Simulation summary

According to r2SCAN with a full core hole, an O atom (neighbours Zn at 1.98 Å (which has 4 O), In at 2.13 Å (6 O), Ga at 2.18 Å (5 O), In at 2.20 Å (6 O)) in a-InGaZnO4 obtained at a quenching rate of 3 K ps⁻¹ (quenched, defect-free, sample ID 1, 1 eV broadening applied, energy calibrant: measured ZnO peak) (remark: not checked against measurements; a learned potential made the glass) has an absolute height of the 1st of 2 peaks in the oxygen K-edge absorption spectrum of 1.15 Mb and a σ_peak (O K-edge, 2nd of 2 peaks) of 0.89 Mb.